DFT results

HSE06 (partly with r2SCAN force constants) + T-matrix and Boltzmann transport run on MgO (Fm-3m), interstitial Fe, charge +1, 3 unpaired electrons, no free-carrier scattering, 1e20 defects/cm³ (remark: the same calculation in r2SCAN missed its lab check on dopants that give free carriers; the defect's scattering is probably a little low; leaves out scattering by the defect's spin or reorientation; rough, as an atom is too loosely held to be harmonic) finished: mean phonon-defect scattering rate (2 THz) = 44 ns⁻¹, mean phonon-defect scattering rate (3 THz) = 180 ns⁻¹, mean phonon-defect scattering rate (4 THz) = 230 ns⁻¹, mean phonon-defect scattering rate (6 THz) = 250 ns⁻¹, mean phonon-defect scattering rate (8 THz) = 230 ns⁻¹, mean phonon-defect scattering rate (12 THz) = 290 ns⁻¹
HSE06 (partly with r2SCAN force constants) + T-matrix and Boltzmann transport run on Ge, Zn interstitial, neutral, 1e20 defects/cm³ (remark: the same calculation in r2SCAN missed its lab check; from a small supercell, whose images affect the defect strongly) finished: mean phonon-defect scattering rate (0.5 THz) = 0.043 ns⁻¹, mean phonon-defect scattering rate (1 THz) = 0.95 ns⁻¹, mean phonon-defect scattering rate (1.5 THz) = 20 ns⁻¹, mean phonon-defect scattering rate (2 THz) = 88 ns⁻¹, mean phonon-defect scattering rate (3 THz) = 44 ns⁻¹, mean phonon-defect scattering rate (4 THz) = 90 ns⁻¹
HSE06 (partly with r2SCAN force constants) + T-matrix and Boltzmann transport run on 4H-CSi (P63mc), Ba dopant on a Si site, 4H polytype, quasi-cubic (k) Si site, charge -2, no free-carrier scattering, 1e20 defects/cm³ (remark: the same calculation in r2SCAN missed its lab check on dopants that give free carriers; the defect's scattering is probably a little low; from a small supercell, whose images affect the defect strongly) finished: mean phonon-defect scattering rate (2 THz) = 6.6 ns⁻¹, mean phonon-defect scattering rate (3 THz) = 920 ns⁻¹, mean phonon-defect scattering rate (4 THz) = 110 ns⁻¹, mean phonon-defect scattering rate (6 THz) = 63 ns⁻¹, mean phonon-defect scattering rate (8 THz) = 140 ns⁻¹, mean phonon-defect scattering rate (12 THz) = 130 ns⁻¹
PBEsol (partly with r2SCAN force constants) + T-matrix and Boltzmann transport run on alpha-Al2O3, Se dopant on an O site, neutral, 1e20 defects/cm³ (remark: the same calculation in r2SCAN missed its lab check) finished: mean phonon-defect scattering rate (2 THz) = 1.5 ns⁻¹, mean phonon-defect scattering rate (3 THz) = 16 ns⁻¹, mean phonon-defect scattering rate (4 THz) = 160 ns⁻¹, mean phonon-defect scattering rate (6 THz) = 230 ns⁻¹, mean phonon-defect scattering rate (8 THz) = 170 ns⁻¹, mean phonon-defect scattering rate (12 THz) = 200 ns⁻¹
r2SCAN + T-matrix and Boltzmann transport run on zinc-blende AlAs (F-43m), F on As's site, charge +2, F relaxed off the site, no free-carrier scattering, 1e20 defects/cm³ (remark: this method missed its lab check on dopants that give free carriers; the defect's scattering is probably a little low) finished: mean phonon-defect scattering rate (0.5 THz) = 0.085 ns⁻¹, mean phonon-defect scattering rate (1 THz) = 1.6 ns⁻¹, mean phonon-defect scattering rate (1.5 THz) = 11 ns⁻¹, mean phonon-defect scattering rate (2 THz) = 59 ns⁻¹, mean phonon-defect scattering rate (3 THz) = 100 ns⁻¹, mean phonon-defect scattering rate (4 THz) = 120 ns⁻¹
r2SCAN + T-matrix and Boltzmann transport run on Si, N interstitial, charge +1, no free-carrier scattering, 1e20 defects/cm³ (remark: this method missed its lab check on dopants that give free carriers; rough, as an atom is too loosely held to be harmonic) finished: mean phonon-defect scattering rate (1 THz) = 0.74 ns⁻¹, mean phonon-defect scattering rate (1.5 THz) = 7.6 ns⁻¹, mean phonon-defect scattering rate (2 THz) = 150 ns⁻¹, mean phonon-defect scattering rate (3 THz) = 43 ns⁻¹, mean phonon-defect scattering rate (4 THz) = 99 ns⁻¹, mean phonon-defect scattering rate (6 THz) = 89 ns⁻¹
HSE06 (partly with r2SCAN force constants) + T-matrix and Boltzmann transport run on beta-Ga2O3 (C2/m), N dopant on an O site, threefold (two tetrahedral Ga neighbors) O site, charge +1, N relaxed off the site, no free-carrier scattering, 1e20 defects/cm³ (remark: the same calculation in r2SCAN missed its lab check on dopants that give free carriers; the defect's scattering is probably a little low) finished: mean phonon-defect scattering rate (1.5 THz) = 0.88 ns⁻¹, mean phonon-defect scattering rate (2 THz) = 4.9 ns⁻¹, mean phonon-defect scattering rate (3 THz) = 16 ns⁻¹, mean phonon-defect scattering rate (4 THz) = 64 ns⁻¹, mean phonon-defect scattering rate (6 THz) = 76 ns⁻¹
r2SCAN + T-matrix and Boltzmann transport run on OZn, Bi dopant on a Zn site, charge +1, no free-carrier scattering, 1e20 defects/cm³ (remark: this method missed its lab check on dopants that give free carriers; the defect's scattering is probably a little low) finished: mean phonon-defect scattering rate (1.5 THz) = 290 ns⁻¹, mean phonon-defect scattering rate (2 THz) = 64 ns⁻¹, mean phonon-defect scattering rate (3 THz) = 53 ns⁻¹, mean phonon-defect scattering rate (4 THz) = 46 ns⁻¹
HSE06 (partly with r2SCAN force constants) + T-matrix and Boltzmann transport run on beta-N4Si3, In dopant on a Si site, charge -3, In relaxed off the site, like an interstitial beside a vacancy, no free-carrier scattering, 1e20 defects/cm³ (remark: the same calculation in r2SCAN missed its lab check on dopants that give free carriers; the defect's scattering is probably a little low; this method makes the pure crystal's conductivity far too high) finished: mean phonon-defect scattering rate (2 THz) = 5.1 ns⁻¹, mean phonon-defect scattering rate (3 THz) = 230 ns⁻¹, mean phonon-defect scattering rate (4 THz) = 62 ns⁻¹, mean phonon-defect scattering rate (6 THz) = 150 ns⁻¹, mean phonon-defect scattering rate (8 THz) = 220 ns⁻¹, mean phonon-defect scattering rate (12 THz) = 210 ns⁻¹
r2SCAN + T-matrix and Boltzmann transport run on monoclinic HfO2 (P21/c), Si on Hf's site, neutral, Si relaxed off the site, 1e20 defects/cm³ (remark: this method missed its lab check; the host's anharmonic force constants fit less well than usual) finished: mean phonon-defect scattering rate (1.5 THz) = 8.7 ns⁻¹, mean phonon-defect scattering rate (2 THz) = 35 ns⁻¹, mean phonon-defect scattering rate (3 THz) = 88 ns⁻¹, mean phonon-defect scattering rate (4 THz) = 100 ns⁻¹, mean phonon-defect scattering rate (6 THz) = 120 ns⁻¹, mean phonon-defect scattering rate (8 THz) = 160 ns⁻¹
PBEsol (partly with r2SCAN force constants) + T-matrix and Boltzmann transport run on AlN, C dopant on an Al site, neutral, 1 unpaired electron, C relaxed off the site, 1e20 defects/cm³ (remark: the same calculation in r2SCAN missed its lab check; leaves out scattering by the defect's spin or reorientation) finished: mean phonon-defect scattering rate (2 THz) = 0.36 ns⁻¹, mean phonon-defect scattering rate (3 THz) = 1.9 ns⁻¹, mean phonon-defect scattering rate (4 THz) = 6.9 ns⁻¹, mean phonon-defect scattering rate (6 THz) = 80 ns⁻¹, mean phonon-defect scattering rate (8 THz) = 110 ns⁻¹, mean phonon-defect scattering rate (12 THz) = 120 ns⁻¹
PBEsol (partly with r2SCAN force constants) + T-matrix and Boltzmann transport run on cubic BN, Zr dopant on a B site, charge +1, no free-carrier scattering, 1e20 defects/cm³ (remark: the same calculation in r2SCAN missed its lab check on dopants that give free carriers; the defect's scattering is probably a little low; from a small supercell, whose images affect the defect strongly) finished: mean phonon-defect scattering rate (3 THz) = 9.6 ns⁻¹, mean phonon-defect scattering rate (4 THz) = 410 ns⁻¹, mean phonon-defect scattering rate (6 THz) = 100 ns⁻¹, mean phonon-defect scattering rate (8 THz) = 68 ns⁻¹, mean phonon-defect scattering rate (12 THz) = 120 ns⁻¹, mean phonon-defect scattering rate (16 THz) = 130 ns⁻¹
PBEsol (partly with r2SCAN force constants) + T-matrix and Boltzmann transport run on AsGa, Al interstitial, charge +3, no free-carrier scattering, 1e20 defects/cm³ (remark: the same calculation in r2SCAN missed its lab check on dopants that give free carriers; the defect's scattering is probably a little low) finished: mean phonon-defect scattering rate (0.5 THz) = 0.014 ns⁻¹, mean phonon-defect scattering rate (1 THz) = 0.45 ns⁻¹, mean phonon-defect scattering rate (1.5 THz) = 16 ns⁻¹, mean phonon-defect scattering rate (2 THz) = 74 ns⁻¹, mean phonon-defect scattering rate (3 THz) = 56 ns⁻¹, mean phonon-defect scattering rate (4 THz) = 310 ns⁻¹
HSE06 (partly with r2SCAN force constants) + T-matrix and Boltzmann transport run on cubic diamond (C), substitutional Ti dopant, neutral, 1e20 defects/cm³ (remark: the same calculation in r2SCAN missed its lab check; from a small supercell, whose images affect the defect strongly) finished: mean phonon-defect scattering rate (4 THz) = 0.89 ns⁻¹, mean phonon-defect scattering rate (6 THz) = 11 ns⁻¹, mean phonon-defect scattering rate (8 THz) = 210 ns⁻¹, mean phonon-defect scattering rate (12 THz) = 170 ns⁻¹, mean phonon-defect scattering rate (16 THz) = 150 ns⁻¹, mean phonon-defect scattering rate (24 THz) = 140 ns⁻¹
PBEsol (partly with r2SCAN force constants) + T-matrix and Boltzmann transport run on zinc-blende AlP (F-43m), W on Al's site, charge +1, 2 unpaired electrons, no free-carrier scattering, 1e20 defects/cm³ (remark: the same calculation in r2SCAN missed its lab check on dopants that give free carriers; the defect's scattering is probably a little low; leaves out scattering by the defect's spin or reorientation) finished: mean phonon-defect scattering rate (1 THz) = 2.1 ns⁻¹, mean phonon-defect scattering rate (1.5 THz) = 24 ns⁻¹, mean phonon-defect scattering rate (2 THz) = 330 ns⁻¹, mean phonon-defect scattering rate (3 THz) = 93 ns⁻¹, mean phonon-defect scattering rate (4 THz) = 85 ns⁻¹, mean phonon-defect scattering rate (6 THz) = 70 ns⁻¹
r2SCAN + T-matrix and Boltzmann transport run on zinc-blende InP (F-43m), B on P's site, charge -2, no free-carrier scattering, 1e20 defects/cm³ (remark: this method missed its lab check on dopants that give free carriers; the defect's scattering is probably a little low) finished: mean phonon-defect scattering rate (0.5 THz) = 0.0059 ns⁻¹, mean phonon-defect scattering rate (1 THz) = 0.16 ns⁻¹, mean phonon-defect scattering rate (1.5 THz) = 5.5 ns⁻¹, mean phonon-defect scattering rate (2 THz) = 42 ns⁻¹, mean phonon-defect scattering rate (3 THz) = 57 ns⁻¹